Simulation summary

crystal & space group & theory & result \\
\hline
C4H7N5O2 & P21/c & r2SCAN+rVV10 & nearest neighbours (H–N) 1.01 Å; nearest neighbours (C–H) 1.09 Å; nearest neighbours (C–N) 1.31 Å; nearest neighbours (C–O) 1.33 Å \\
monoclinic PdSnTe3 & P21/m, #11 & r2SCAN+rVV10 & nearest neighbours (Pd–Te) 2.70 Å; nearest neighbours (Sn–Te) 2.93 Å \\
Y4Mg3Co2 & P2/m & r²SCAN & nearest neighbours (Co–Co) 2.29 Å; nearest neighbours (Y–Co) 2.74 Å; nearest neighbours (Mg–Co) 3.08 Å; nearest neighbours (Mg–Mg) 3.14 Å \\
CsCl-type PdAl & - & r²SCAN & nearest neighbours (Pd–Al) 2.64 Å \\
Ba2YGaS5 & Cmc21 & r2SCAN+rVV10 & nearest neighbours (Ga–S) 2.22 Å; nearest neighbours (Y–S) 2.62 Å; nearest neighbours (Ba–S) 3.10 Å \\
monoclinic Mg2Au4Zn & C2/m, #12 & r²SCAN & nearest neighbours (Au–Zn) 2.62 Å; nearest neighbours (Mg–Au) 2.68 Å \\
orthorhombic ZrSnSe4 & Imm2, #44 & r2SCAN+rVV10 & nearest neighbours (Se–Se) 2.36 Å; nearest neighbours (Sn–Se) 2.70 Å; nearest neighbours (Zr–Se) 2.72 Å \\
cubic Cu5ZnO8 & F-43m, #216 & r²SCAN & nearest neighbours (Cu–O) 1.93 Å; nearest neighbours (Zn–O) 1.94 Å \\
tetragonal MgCu4ZnGa2 & P4/mmm, #123 & r²SCAN & nearest neighbours (Cu–Ga) 2.54 Å; nearest neighbours (Cu–Zn) 2.54 Å; nearest neighbours (Mg–Cu) 2.63 Å \\
orthorhombic Mg14MnZn & Amm2, #38 & r²SCAN & nearest neighbours (Mg–Mn) 2.98 Å; nearest neighbours (Mg–Zn) 2.98 Å; nearest neighbours (Mg–Mg) 3.03 Å \\
monoclinic TlGaGeF6 & C2, #5 & r²SCAN & nearest neighbours (Ga–F) 1.82 Å; nearest neighbours (Ge–F) 1.95 Å; nearest neighbours (Tl–F) 2.71 Å \\
monoclinic Ce2UNpN4 & P2/m, #10 & r²SCAN & nearest neighbours (U–N) 2.36 Å; nearest neighbours (Np–N) 2.45 Å; nearest neighbours (Ce–N) 2.55 Å \\
Sr4N2S & Cmcm & r²SCAN & nearest neighbours (Sr–N) 2.54 Å; nearest neighbours (Sr–S) 2.90 Å \\
Mg5RhIn2 & I4/mmm & r²SCAN & nearest neighbours (Mg–Mg) 2.86 Å; nearest neighbours (Mg–Rh) 2.86 Å; nearest neighbours (In–In) 3.12 Å \\
orthorhombic ordered Ba0.5Ca0.5Ge & Pnma, #62 & r²SCAN & nearest neighbours (Ge–Ge) 2.60 Å; nearest neighbours (Ca–Ge) 2.95 Å; nearest neighbours (Ba–Ge) 3.52 Å \\
monoclinic NdMoReO8 & P21/c, #14 & r²SCAN & nearest neighbours (Re–O) 1.72 Å; nearest neighbours (Mo–O) 1.76 Å; nearest neighbours (Nd–O) 2.35 Å \\